formula; case; functional; remark; result
Si(100)-(2×1) with two H per dimer, one on each dimer atom; "reaction RuCpEt(CO)2 → Ru(C5H5)(CO)2* + Et* (opening one of the surface's Si-Si bonds; RuCpEt(CO)2 = dicarbonyl(cyclopentadienyl)(ethyl)ruthenium), simulation cell cross-section 1.18 nm²"; HSE06-D3(BJ)//r2SCAN+rVV10; r2SCAN+rVV10 missed its lab check on barriers; "reaction barrier from the adsorbed state 2.22 eV; energy of the transition state with respect to the separated reactants 1.59 eV"
a-SiO2 surface, OH coverage 4.1 nm⁻²; reaction O-H* + SiHMe(OEt)2 → O-SiHMe(OEt)* + EtOH (first ligand exchange), periodic surface cell, 1.45 nm²; ωB97M-V//r2SCAN+rVV10 with a CCSD(T) cluster correction; "r2SCAN+rVV10 missed its lab check on barriers; one patch of a glass that a learned potential made"; "energy barrier measured from the adsorbed state 1.35 eV; ETS − E(separated reactants) 0.05 eV; Eb,rev referenced to the adsorbed products 1.35 eV"
clean Cu(111) surface; "reaction 2 CH3SO3* → C2H6SO3* + SO3* at a full inhibitor layer of methanesulfonic acid (bound by MeSO3H → CH3SO3* + ½ H2; 5.4 per nm²), simulation cell cross-section 1.48 nm²"; optB88-vdW//r2SCAN+rVV10; r2SCAN+rVV10 missed its lab check on layers' densities and losses; activation energy (E_act) 1.76 eV
Cu2O(100) with a bridging OH density of 5.6 nm⁻², as a model of the native oxide on Cu; "reaction C4H9S* → C4H8 + SH* at a full inhibitor layer of butanethiol (bound by BuSH + OH* → C4H9S* + H2O; 5.6 per nm²), simulation cell cross-section 1.43 nm²"; HSE06-D3(BJ)//r2SCAN+rVV10; r2SCAN+rVV10 missed its lab check on layers' densities and losses; "activation energy (E_act) 2.95 eV; reaction energy ΔE, products in the adsorbed state 1.06 eV; reaction energy with products at infinite separation 1.52 eV; ΔE_des (gaseous product) 0.47 eV"